First-principles data

r2SCAN+D3(BJ) gives the (112̄0) surface plane of ferroelectric LiO₃Ta (R3c, no. 161) (5.1 Å thick film) an E_vac − E_CBM of 2.15 eV.

r²SCAN predicts that the (110) surface plane of ordered PbSe₀.₈Te₀.₂ (C2/m, no. 12) (8.2 Å thick film) has an E_vac − E_CBM of 3.58 eV.

AM05 predicts that the (11-20) surface of Sn4GeSeTe4 (R3m) (6.5 Å film) has an E_vac − E_CBM of 4.04 eV.

optB86b-vdW gives a sheet of Bi3SbTe6 an E_vac − E_CBM of 4.64 eV.